Simulation summary

C2H2AgClN2S2 in P212121, (001) surface, ending in H over N
functional: r2SCAN+rVV10
specific surface energy: 0.16 J/m²

V7O13 in No. 2, (103) slab, outermost layer 2 O, subsurface O, O and O
functional: r2SCAN
specific surface energy: 0.77 J/m²

NiPt5 in Cmmm, (010) surface, ending in 2 Pt over NiPt
functional: r2SCAN
specific surface energy: 1.91 J/m²

ErHCl in No. 166, (0001) slab, outermost layer Cl, subsurface Er
functional: r2SCAN+rVV10
specific surface energy: 0.12 J/m²

K2CrO4 in No. 62, (010) slab, outermost layer O, subsurface K2CrO2
functional: r2SCAN
specific surface energy: 0.32 J/m²

NiGa5 in No. 140, (101) slab, outermost layer half a layer of Ga, subsurface Ga, Ni, Ga, 3 Ga and Ga
functional: r2SCAN
specific surface energy: 0.89 J/m²

Ca2SiF8 in No. 12, (010) slab, outermost layer 2 F, subsurface Ca2SiF4
functional: r2SCAN
specific surface energy: 0.33 J/m²

maslovite (BiPtTe), (110) slab, outermost layer Bi, subsurface BiPt2Te
functional: r2SCAN+rVV10
specific surface energy: 0.81 J/m²

MoMn2B4 in Immm, (001) surface, ending in Mn over B
functional: r2SCAN
specific surface energy: 2.29 J/m²

HfAg in P4/nmm, (001) surface, ending in Ag over Hf
functional: r2SCAN
specific surface energy: 1.29 J/m²

Mo2Cr3C2 in No. 12, (010) slab, outermost layer Mo2Cr3C2, subsurface Mo2Cr3C2
functional: r2SCAN
specific surface energy: 3.20 J/m²

inverse perovskite Ti3InC, (111) slab, outermost layer half a layer of C, subsurface Ti3In
functional: r2SCAN
specific surface energy: 2.42 J/m²